First-principles data

pristine (100) surface of TiN, reaction [C5H7O2]* + HfCl4 → Cl* + [C5H7O2]HfCl3* at a full inhibitor layer of acetylacetone (enol) (bound by Hacac → C5H7O2* + ½ H2; 3.4 per nm²), cell footprint 1.78 nm² | r²SCAN+rVV10 (remark: not checked against measurements; an unconfirmed saddle) | ΔE_TS (vs. separated reactants) 0.41 eV | barrier height measured from the adsorbed state 0.80 eV